Computed values

crystal; symmetry; theory; result
AgNiScF6; P-31c; DFT-HSE06; calculated least direct gap 4.99 eV
PbCdOS; P6_3mc; DFT-HSE06; "calculated least direct gap 2.84 eV; calculated band gap with spin-orbit coupling 2.48 eV; calculated least direct gap with spin-orbit coupling 2.67 eV"
ScB12H12; C2/c; DFT-HSE06; calculated least direct gap 2.40 eV
Tl2Fe2Br7; Cm; DFT-HSE06; "calculated least direct gap 2.48 eV; calculated band gap with spin-orbit coupling 2.37 eV"
RbBa2MnCl8; P-1; DFT-HSE06; calculated least direct gap 1.89 eV
Rb2BaNpS4; P2/m; DFT-HSE06; calculated least direct gap 2.43 eV
Rb2LiAsI6; I4; r2SCAN+rVV10; "calculated least direct gap 2.31 eV; calculated band gap with spin-orbit coupling 2.05 eV"
KMgSbTe3; P2_1/m; DFT-HSE06; "calculated least direct gap 1.78 eV; calculated band gap with spin-orbit coupling 1.34 eV; calculated least direct gap with spin-orbit coupling 1.54 eV"
C8H6N4OS; P-1; DFT-HSE06; "calculated least direct gap 3.81 eV; calculated band gap with spin-orbit coupling 3.71 eV"
RbMgAuSe2; Cmme; r2SCAN+rVV10; "calculated least direct gap 2.45 eV; calculated band gap with spin-orbit coupling 2.24 eV"
C12H8N2O4Pd; P2_1/c; DFT-HSE06; "calculated least direct gap 3.53 eV; calculated band gap with spin-orbit coupling 3.50 eV"
K2FeF4; I4/mmm; DFT-HSE06; calculated least direct gap 3.60 eV
CaFe2I8; C2/m; DFT-HSE06; "calculated least direct gap 2.12 eV; calculated band gap with spin-orbit coupling 2.00 eV"
NaCmSiO4; Pnma; DFT-r2SCAN; calculated least direct gap 3.67 eV
Sr2SnTe3; Immm; DFT-HSE06; "calculated least direct gap 1.67 eV; calculated band gap with spin-orbit coupling 1.55 eV; calculated least direct gap with spin-orbit coupling 1.62 eV"
TlPbUCl6; P-31c; DFT-HSE06; calculated least direct gap 2.79 eV